{"compound": "SrSi₄O₉", "space_group": "No. 188", "system": "element: Si", "method": "r2SCAN-L", "change of ²⁹Si's mean shielding with volume [ppm per %]": 0.29, "largest span of ²⁹Si's shielding [ppm]": 60}